Computed values

reaction Rh(C2H4)2(Cp)* → Rh(C2H4)2* + (Cp)* on Rh(111) precovered with 3.8 NH per nm², supercell area of 1.57 nm² / harmonic transition-state theory on r²SCAN+rVV10//rev-vdW-DF2 (remark: the same calculation in rev-vdW-DF2 missed its lab check on clean surfaces' barriers; the energy of spin polarization is rev-vdW-DF2's; only an estimate, as no saddle converged; the slab's lower magnetic state isn't used; may be too fast, as any rise to the separated fragments isn't counted) / log10(k_1/s⁻¹), forward step, T = 200 °C: 2.7 / log10(k_1/s⁻¹), forward step, T = 300 °C: 4.5 / log10(k_1/s⁻¹), forward step, T = 400 °C: 5.7
the reaction Ir(MeCp)(cod)* → Ir(cyclo[C(CH2)CHCHCHCH])(cod)* + H* on Ir(211) precovered with 1.1 (MeCp) per nm², 1.82 nm² cell, cod: 1,5-cyclooctadiene / harmonic transition-state theory on optB88-vdW//rev-vdW-DF2 (remark: the same calculation in rev-vdW-DF2 missed its lab check on clean surfaces' barriers; an adsorbate's ring lies on the surface, and has nearly left its metal; may be too fast, as any rise to the separated fragments isn't counted) / log10(k_1/s⁻¹), forward step, T = 200 °C: 7.9 / log10(k_1/s⁻¹), forward step, T = 300 °C: 8.7 / log10(k_1/s⁻¹), forward step, T = 400 °C: 9.3
the reaction CH3CH2OH* → CH2CH2OH* + H* on Ru(0001) precovered with 1.3 dmbd per nm², 1.59 nm² cell, dmbd: 2,3-dimethylbutadiene / harmonic transition-state theory on RPBE//rev-vdW-DF2 (remark: the reactant is unbound in this method, so this means little) / log10(k_1/s⁻¹), forward step, T = 200 °C: 3.3 / log10(k_1/s⁻¹), forward step, T = 300 °C: 4.8 / log10(k_1/s⁻¹), forward step, T = 400 °C: 5.9
MoO(C₆H₆)* → MoO* + C₆H₆* on Mo(321) / harmonic transition-state theory on r²SCAN+rVV10//rev-vdW-DF2 (remark: the same calculation in rev-vdW-DF2 missed its lab check on barriers; an adsorbate's ring lies on the surface, and has nearly left its metal; no saddle was found on the path) / log10(k_1/s⁻¹), forward step, T = 200 °C: 8.7 / log10(k_1/s⁻¹), forward step, T = 300 °C: 9.7 / log10(k_1/s⁻¹), forward step, T = 400 °C: 10.3
surface reaction N(CH₃)₃* → CH₃N(CH₂)CH₃* + H* over θ-CuAl₂(101) (Al/Cu termination) / harmonic transition-state theory on r²SCAN+rVV10//rev-vdW-DF2 (remark: the same calculation in rev-vdW-DF2 missed its lab check on barriers) / log10(k_1/s⁻¹), forward step, T = 200 °C: -1.5 / log10(k_1/s⁻¹), forward step, T = 300 °C: 0.9 / log10(k_1/s⁻¹), forward step, T = 400 °C: 2.7 / log₁₀(k_−1/s⁻¹), reverse step, per site with θ = 1 for each reacting adsorbate, T = 300 °C: 2.5 / log10 of the reactive sticking coefficient at 300 °C: -5.4
reaction AlH2(dmap)* → AlH(dmap)* + H* on Al-terminated Ni2Al3(10-11), dmap: 1-dimethylamino-2-propoxide / harmonic transition-state theory on optB88-vdW//rev-vdW-DF2 (remark: the same calculation in rev-vdW-DF2 missed its lab check on barriers) / log10(k_1/s⁻¹), forward step, T = 200 °C: 8.2 / log10(k_1/s⁻¹), forward step, T = 300 °C: 9.1 / log10(k_1/s⁻¹), forward step, T = 400 °C: 9.8 / log₁₀(k_−1/s⁻¹), reverse step, per site with θ = 1 for each reacting adsorbate, T = 300 °C: 8.6 / log10 of the reactive sticking coefficient at 300 °C: 0.0
chlorine transfer to the surface (Ti(CH₃)Cl₃* → Ti(CH₃)Cl₂* + Cl*) on Si-terminated C54-TiSi₂(111) with an initial H adatom density of 17.6 nm⁻², supercell area of 1.36 nm² / harmonic transition-state theory on RPBE//rev-vdW-DF2 (remark: the surface itself rearranges; the layer rearranges into a higher form than its reference, and a lower one may exist; it may split as it lands; the layer has a lower arrangement that the search missed; the barrier may be far too high, as the path may not begin at the reactant's lowest pose; the saddle has no imaginary mode on a rigid slab; the search may have missed a lower arrangement of the layer; may include a further rebuilding of the surface; may be too fast, as any rise to the separated fragments isn't counted; the reactant is unbound in this method, so this means little) / log10(k_1/s⁻¹), forward step, T = 200 °C: 12.3 / log10(k_1/s⁻¹), forward step, T = 300 °C: 12.7 / log10(k_1/s⁻¹), forward step, T = 400 °C: 12.9
reaction CoCp(CO)2* → CoCp(CO)* + CO* on Co/Si-terminated CoSi(100) precovered with 5.1 I per nm², supercell area of 1.56 nm² / harmonic transition-state theory on rev-vdW-DF2 (remark: this method missed its lab check on clean surfaces' barriers; may be too fast, as any rise to the separated fragments isn't counted) / log10(k_1/s⁻¹), forward step, T = 200 °C: 6.0 / log10(k_1/s⁻¹), forward step, T = 300 °C: 7.1 / log10(k_1/s⁻¹), forward step, T = 400 °C: 8.0 / log10 γ (reaction probability per gas-phase collision with the surface, no blocking by the layer, 300 °C): -7.7
reaction Ru(acac)2(CO)2* → Ru(acac)(CO)2* + acac* on Al-terminated RuAl(100) precovered with 11.2 H per nm², 1.61 nm² cell, acac: acetylacetonate / harmonic transition-state theory on RPBE//rev-vdW-DF2 (remark: the saddle is mainly another motion than the bond's breaking; may be too fast, as any rise to the separated fragments isn't counted) / log10(k_1/s⁻¹), forward step, T = 200 °C: 8.2 / log10(k_1/s⁻¹), forward step, T = 300 °C: 9.0 / log10(k_1/s⁻¹), forward step, T = 400 °C: 9.7
reaction SiH4* → SiH3* + H* on Si-terminated tetragonal MoSi2(112) precovered with 3.6 (Cp) per nm², supercell area of 1.65 nm² / harmonic transition-state theory on RPBE//rev-vdW-DF2 (remark: the barrier may be too high, as the path starts above the reactants' lowest state; the layer rearranges into a higher form than its reference, and a lower one may exist; the search may have missed a lower arrangement of the layer; the reactant is unbound in this method, so this means little) / log10(k_1/s⁻¹), forward step, T = 200 °C: -3.6 / log10(k_1/s⁻¹), forward step, T = 300 °C: -1.0 / log10(k_1/s⁻¹), forward step, T = 400 °C: 0.8